When La2InGe [Amm2] is calculated with DFT (r2SCAN) (remark: metallic, and in good metals electrons carry most of the heat), the electronic thermal conductivity by Wiedemann Franz at 300 K is 6.3 W/(m K), the bulk over shear modulus is 1.67, the longitudinal sound speed is 4.03 km/s, the transverse sound speed is 2.33 km/s, the mean sound speed is 2.58 km/s, the Debye temperature is 248 K and the minimum lattice thermal conductivity is 0.50 W/(m K). We ran DFT (r2SCAN) on NiRuRh [C2/m] and found that its magnetic moment is 0.00 μB per atom. When MnSe [P63mc] is calculated with DFT (r2SCAN), the nearest neighbours (Mn–Se) is 2.53 Å. We ran r2SCAN+U+rVV10 on NiMnCl4 [P2/m] and found that its largest spin moment within a sphere is 4.48 μB. We ran DFT (r2SCAN) on Co5Si3 [P63/mcm] (remark: metallic, and in good metals electrons carry most of the heat) and found that its bulk over shear modulus is 2.23, its longitudinal sound speed is 6.62 km/s, its transverse sound speed is 3.50 km/s, its mean sound speed is 3.92 km/s, its Debye temperature is 525 K and its minimum lattice thermal conductivity is 1.5 W/(m K). We ran DFT (r2SCAN) on SrGaSbO [P6_3mc] and found that its hole mass (in the ab plane) is 0.31 m_e and its hole mass (along c) is 4.0 m_e. When La3ZnSi3 [Imm2] is calculated with DFT (r2SCAN), the log moment slope with log volume is -0.15 and the hydrostatic bulk modulus is 72.3 GPa. As measured, Dy2O3 (Mn2O3 type, Ia-3) has a longitudinal speed of sound of 5.382 km/s (polycrystal, 298 K, resonance), a transverse speed of sound of 2.809 km/s (polycrystal, 298 K, resonance) and a Debye temperature of 377.9 K (polycrystal, 298 K, from elastic constants). When hexagonal Dy2O3 is calculated with DFT (r2SCAN), the bulk over shear modulus is 2.89, the longitudinal sound speed is 5.00 km/s, the transverse sound speed is 2.43 km/s, the mean sound speed is 2.74 km/s, the Debye temperature is 342 K and the minimum lattice thermal conductivity is 0.97 W/(m K). We ran r2SCAN+rVV10 on C17H15BrO4 [Pc] and found that its electrons per atom (filled shells, C 2p) is 2.7, its band centre from the valence band top (filled shells, C 2p) is -4.96 eV, its electrons per atom (filled shells, H 1s) is 0.7, its band centre from the valence band top (filled shells, H 1s) is -5.28 eV, its electrons per atom (filled shells, O 2p) is 4.4 and its band centre from the valence band top (filled shells, O 2p) is -4.32 eV. We ran DFT (r2SCAN) on Pd8Cu2Ga [C2/m] and found that its interband ε2 (3 eV) is 11 and its interband ε2 (5 eV) is 5.6. When MoAl5 [P321] is calculated with DFT (r2SCAN), the mean Bader basin volume (Mo) is 25.2 Å³ and the mean Bader basin volume (Al) is 13.1 Å³. We ran DFT (r2SCAN) on Gd2ThMg [P4/mmm] and found that its resistivity times mean free path along worst axis is 33.8 ×10⁻¹⁶ Ω m². We ran DFT (r2SCAN) on Bi4FeS7 [C2/m] and found that its sizes of spin moments (with spin-orbit coupling, Fe) is 3.38 μB. We ran r2SCAN+U on K2Fe(SO4)2·2H2O [P-1] and found that its shear modulus is 17.5 GPa, its Young's modulus is 45.7 GPa, its Poisson ratio is 0.30, its density is 2.71 g/cm³, its hydrostatic bulk modulus is 36.7 GPa and its universal anisotropy index is 1.1. We ran r2SCAN+U on RbK2UCl6 [R3] and found that its sizes of spin moments (with spin-orbit coupling, U) is 2.62 μB and its net spin moment (with spin-orbit coupling) is 2.90 μB per formula unit. We ran r2SCAN+rVV10 on Rb2Sn2SeS2 [C2/m] and found that its field gradient Vzz (Rb) is -3.63 ×10²¹ V/m², its field gradient's asymmetry (Rb) is 0.54, its quadrupole coupling size (Rb) is 11.7 MHz, its highest NQR line (Rb) is 6.13 MHz, its field gradient Vzz (Sn) is -7.71 ×10²¹ V/m² and its field gradient's asymmetry (Sn) is 0.43.